{"formula": "hydroxylated α-Al2O3(0001), with 15.3 bridging OH per nm²", "case": "Al atom (in C2H6Al; bonded to 2 C, and to 2 O of the surface) of the adsorbed product of the step O-SiMe3* + Al2Me6 → O-Al2Me5* + SiMe4 (earlier: SiMe3(NMe2) binds at O-H and loses NMe2 as HNMe2), coverage 0.73 per nm²", "xc": "PBEsol ΔSCF on r2SCAN+rVV10 geometries", "remark": "its lab check passed, but had no case like this; its calibration, in a metal, may not carry over; the product may have lower forms", "Al 2p3/2 XPS peak position on a binding-energy scale zeroed at the adsorbate-free surface's vacuum level and calibrated with one measured line [eV]": 77.27}